| formula | space group | system | functional | remark | defect formation energy [eV] |
|---|---|---|---|---|---|
| Y$_6$Ge$_2$BiTe$_3$ | C2/m | Bi$_{\mathrm{Te}}^{0}$ defect (site 1 of 2), 36-site supercell, all Δμ = 0 relative to the elemental phases | PET-MAD-S 1.6 (machine-learned potential) | - | 1.21 |
| PdCuSn4 | Fmmm | neutral Sn vacancy, 24-atom cell, from the pure elements | PBEsol | doubtful | 0.62 |
| V$_3$W | P4/mmm | neutral vanadium-on-W antisite defect, W-rich limit, 32-atom supercell | optB88-vdW | doubtful: it includes the strain energy of another functional's geometry | 0.13 |
| Sc$_4$IrPd$_3$ | P4/mmm | Ir$_{\mathrm{Sc}}^{0}$ defect (next to 4 Ir, 4 Pd and 6 Sc), 32-site supercell, all Δμ = 0 relative to the elemental phases | r2SCAN | doubtful | 2.41 |
| Sr2ScZrO6 | P21/c | neutral Sr-on-Sc antisite, 40-atom cell, from the pure elements | r2SCAN | - | 6.40 |
| Ba2Se3S | P1 | neutral Se vacancy (site 3 of 3), 36-atom cell, from the pure elements | r2SCAN+SOC | doubtful: it includes the strain energy of another functional's geometry | 0.92 |
| TiSi$_7$C$_8$ | Cm | Ti$_{\mathrm{i}}^{0}$ defect, 64-site supercell, all Δμ = 0 relative to the elemental phases | optB88-vdW | doubtful: it includes the strain energy of another functional's geometry | 4.91 |
| Pt$_3$S$_2$Se$_2$Te$_2$ | C2/m | Se$_{\mathrm{Te}}^{0}$ defect, 27-site supercell, all Δμ = 0 relative to the elemental phases | rVV10 | - | -0.10 |
| Ba$_3$Mg$_2$Al$_7$ | C2/m | H$_{\mathrm{i}}^{0}$ defect, 36-site supercell, all Δμ = 0 relative to the elemental phases | SG4 | doubtful: it includes the strain energy of another functional's geometry | 0.03 |
| MgCdZnS$_3$ | Cm | Mg$_{\mathrm{Cd}}^{0}$ defect, 36-site supercell, all Δμ = 0 relative to the elemental phases | PBEsol | - | -1.54 |
| Y$_8$SiSe$_3$S$_4$ | R$\bar{3}$m | v$_{\mathrm{S}}^{0}$ defect (site 1 of 2), 32-site supercell, all Δμ = 0 relative to the elemental phases | HSE06 | doubtful: it includes the strain energy of another functional's geometry | 4.32 |
| SrPd$_4$In | F$\bar{4}$3m | Pd$_{\mathrm{Sr}}^{0}$ defect, 24-site supercell, all Δμ = 0 relative to the elemental phases | SevenNet-l3i5 (machine-learned potential) | - | 1.69 |
| BaGaSbF | P4/nmm | N$_{\mathrm{i}}^{0}$ defect, 32-site supercell, all Δμ = 0 relative to the elemental phases | PBEsol | - | 0.85 |
| ordered Sn$_{0.375}$Ge$_{0.25}$Si$_{0.375}$ | P3m1 | v$_{\mathrm{Si}}^{0}$ defect (site 2 of 3), 32-site supercell, all Δμ = 0 relative to the elemental phases | HSE06 | doubtful: it includes the strain energy of another functional's geometry | 1.52 |
| Y$_3$PdZn$_3$Ge$_2$ | P31m | Zn$_{\mathrm{Ge}}^{0}$ defect, 54-site supercell, all Δμ = 0 relative to the elemental phases | r2SCAN | - | 1.37 |
| Rh$_2$Pt | Pnma | Rh$_{\mathrm{Pt}}^{0}$ defect, Rh-rich limit, 24-atom supercell | r2SCAN+SOC | doubtful: it includes the strain energy of another functional's geometry | -0.01 |
| SnGe6 | P-1 | neutral Ge-on-Sn antisite, 28-atom cell, Ge-rich | HSE06 | doubtful: it includes the strain energy of another functional's geometry | 0.05 |
| Ba$_2$NiCu | R3m | v$_{\mathrm{Ba}}^{0}$ defect (site 2 of 2), 28-site supercell, all Δμ = 0 relative to the elemental phases | LDA | doubtful: it includes the strain energy of another functional's geometry | 2.12 |
| Sc$_2$AlSi$_2$ | Immm | v$_{\mathrm{Al}}^{0}$ defect, 40-site supercell, all Δμ = 0 relative to the elemental phases | PET-OMat-S (machine-learned potential) | - | 1.43 |
| Pd$_2$AuSn | P4/mmm | v$_{\mathrm{Pd}}^{0}$ defect (next to 4 Au, 4 Pd and 4 Sn), 32-site supercell, all Δμ = 0 relative to the elemental phases | MACE-MPA-0 (machine-learned potential) | - | 0.93 |
| In$_6$ReO$_{12}$ | R$\bar{3}$ | v$_{\mathrm{O}}^{0}$ defect (3-fold site), 38-site supercell, all Δμ = 0 relative to the elemental phases | HSE06 | doubtful: it includes the strain energy of another functional's geometry | 2.61 |
| Mg$_2$RhAl$_3$ | P6$_3$/mmc | Mg$_{\mathrm{Rh}}^{0}$ defect, 36-site supercell, all Δμ = 0 relative to the elemental phases | r2SCAN | - | 3.01 |
| Mg$_2$Zn$_5$S$_7$ | R3m | v$_{\mathrm{Zn}}^{0}$ defect (site 1 of 5), 42-site supercell, all Δμ = 0 relative to the elemental phases | PET-OMat-S (machine-learned potential) | - | 3.97 |
| ZrNb$_5$N$_6$ | R32 | Nb$_{\mathrm{Zr}}^{0}$ defect, 48-site supercell, all Δμ = 0 relative to the elemental phases | MACE-MPA-0 (machine-learned potential) | - | 1.13 |
| Hf$_3$Sn$_2$S$_5$Se$_5$ | P3m1 | S$_{\mathrm{Sn}}^{0}$ defect (site 2 of 2), 45-site supercell, all Δμ = 0 relative to the elemental phases | SevenNet-l3i5 (machine-learned potential) | doubtful: it includes the strain energy of another functional's geometry | 2.78 |
| Hf2Ti3Rh | R-3m | neutral Ti vacancy, 24-atom cell, from the pure elements | WC | doubtful: it includes the strain energy of another functional's geometry | 2.49 |
| Ta$_2$Nb$_4$As$_3$P$_3$ | Imm2 | v$_{\mathrm{As}}^{0}$ defect (site 1 of 3), 48-site supercell, all Δμ = 0 relative to the elemental phases | r2SCAN+SOC | doubtful: it includes the strain energy of another functional's geometry | 4.09 |
| BaPbZr2O6 | Cm | neutral Cu interstitial, 30-atom cell, from the pure elements | HSE06 | doubtful: it includes the strain energy of another functional's geometry | 2.95 |
| ordered Cu$_3$In$_{0.5}$Ga$_{0.5}$ | P$\bar{6}$m2 | v$_{\mathrm{Cu}}^{0}$ defect (site 2 of 2), 24-site supercell, all Δμ = 0 relative to the elemental phases | PBEsol | - | 0.69 |
| PtPdTeSe$_3$ | Pc | Pd$_{\mathrm{i}}^{0}$ defect, 24-site supercell, all Δμ = 0 relative to the elemental phases | optB88-vdW | doubtful: it includes the strain energy of another functional's geometry | 0.86 |
| NbWS$_3$Se | Pm | v$_{\mathrm{Se}}^{0}$ defect, 36-site supercell, all Δμ = 0 relative to the elemental phases | optB88-vdW | doubtful: it includes the strain energy of another functional's geometry | 2.53 |
| Zr3PdNiCuAl3 | P-6 | neutral Zr vacancy, 27-atom cell, from the pure elements | HSE06 | doubtful: it includes the strain energy of another functional's geometry | 3.56 |